Task: estimate the GAM result for Ga5FeZr6 (Immm, no. 71).
Answer: calculated band gap 0.00 eV

Q: What does DFT-HSE06 give for wurtzite-kesterite ZnCu2SiS4 ((001) plane strained biaxially by -1.5%)?
A: The calculated min. direct gap is 3.182 eV, the strain-induced change in total energy is 4.077 meV/atom and the mean in-plane stress (negative in compression) is -2.784 GPa.
In the lab, unstrained ZnCu2SiS4 (wurtz-stannite, Pmn21) shows a smallest direct gap of 3.39 eV (single crystal, E perpendicular to c, extrapolated to 0 K, piezoreflectance).

Task: estimate the DFT-r2SCAN result for Ir2CoAl4 (P4/mmm) (on the lattice of Cu2CoAl4).
Answer: DOS within ~0.2 eV of EF 0.321 states/eV per atom, spin polarization near EF 38.94 %, VRH shear modulus G 78.26 GPa, polycrystalline Young's modulus (Hill) 210.1 GPa, C11 356.0 GPa and C12 107.5 GPa

Q: What does DFT (LDA) give for Ge2H12B2N2 (P2_1/c, no. 14) (at 4 GPa)?
A: The hole conductivity effective mass (directional harmonic mean) is 1.431 mₑ.

Task: estimate the DFT-PBEsol result for MnRb2Br4 (I4/mmm, no. 139) (remark: not the ground state).
Answer: volume per atom 33.3 A^3/atom

Task: estimate the DFT-HSE06 result for PtCs2Te2 (Immm, no. 71).
Answer: calculated band gap 1.75 eV

Q: What does HSE06+D3 give for Ga3In5Te4Se4 (P3m1, no. 156) ((0001) biaxial strain, ε∥ = -1.5%, ε⊥ = 0)?
A: The nearest-neighbor distance averaged over all atoms is 2.640 Å, the minimum first-shell distance around Ga is 2.538 Å and the distance from Ga to its farthest first-shell neighbor is 2.647 Å.

Task: estimate the DFT-r2SCAN result for orthorhombic CoMnSi ((001) plane strained biaxially by +3%).
Answer: calculated band gap 0.00 eV

Task: estimate the DFT-PBEsol result for Ag5Ti (Cmmm, no. 65).
Answer: magnetization M 0.17 Bohr magnetons per atom

Task: estimate the MACE-MPA-0 (machine-learned potential) result for NiPO4 (I4_1md, no. 109).
Answer: volume per atom 8.9 A^3/atom

Task: estimate the B1WC result for C8H7ClO2Ru (P-1, no. 2) ((001) plane strained biaxially by +1%).
Answer: calculated min. direct gap 3.985 eV

Q: What does HSE06+D3 give for XeF4 (I4/m, no. 87) (at 2 GPa) (remark: without LO-TO splitting)?
A: The highest-frequency Γ mode without LO–TO splitting is 575 cm-1.

Task: estimate the DFT-PBEsol result for TlLiKP (R3m, no. 160).
Answer: hole conductivity effective mass (directional harmonic mean) 0.550 mₑ, VRH shear modulus G 12.81 GPa, polycrystalline Young's modulus (Hill) 32.48 GPa, C11 51.24 GPa and C12 18.47 GPa

Task: estimate the HSE12s result for Au2SrGeS2Se2 (P2_12_12, no. 18) (P21212 site ordering, fraction of unlike pairs = 54%) (remark: doubtful: it includes the strain energy of another functional's geometry).
Answer: total-energy difference E − E(ordered C2) -1.575 meV/atom

Task: estimate the DFT (LDA) result for RbBrCl2 (R-3m, no. 166) ((0001) plane strained biaxially by +2%).
Answer: electron band mass 0.88 mₑ

Q: What does DFT-r2SCAN give for Bi2AsTe (R-3m, no. 166) (remark: doubtful)?
A: The DOS within ~0.2 eV of EF is 0.621 states/eV per atom and the mean Fermi speed is 9.224 10⁵ m/s.

Task: estimate the PBEsol+DMFT result for Mg3NbAu4 (P4/mmm) (+1% biaxial strain in the (001) plane).
Answer: calculated band gap 0.00 eV

Task: estimate the DFT-r2SCAN result for InScSe2 (P-3m1, no. 164).
Answer: VRH shear modulus G 21.32 GPa, polycrystalline Young's modulus (Hill) 55.07 GPa, C11 78.57 GPa, C12 25.23 GPa, C13 25.04 GPa and C33 88.83 GPa

Task: estimate the M11 result for Zn2SnSiW2O12 (P-3, no. 147).
Answer: calculated min. direct gap 9.572 eV

Task: estimate the DFT-HSE06 result for TaSrF7 (P2_1/m, no. 11).
Answer: formation enthalpy -3.67 eV atom⁻¹

Task: estimate the PET-OMAD-S (machine-learned potential) result for WNb3Se6 (R3, no. 146) (remark: doubtful: it relaxed to a cell whose proportions differ from the given one's by over 8%).
Answer: volume per atom 19.6 A^3/atom

Task: estimate the DFT-PBEsol result for BiAlS2 (P2/c, no. 13).
Answer: volume per atom 21.6 A^3/atom

Q: What does DFT-HSE06 give for Co5WNb2 (Imm2, no. 44) (remark: doubtful: it includes the strain energy of another functional's geometry)?
A: The formation enthalpy is 0.45 eV atom⁻¹.

Q: What does DFT-PBEsol give for TlAgGeF6 (F-43m, no. 216) (cell parameters taken from NaTlGeF6)?
A: The nearest-neighbor distance averaged over all atoms is 1.994 Å and the mean distance between the silver site and the 6 closest atoms is 2.327 Å.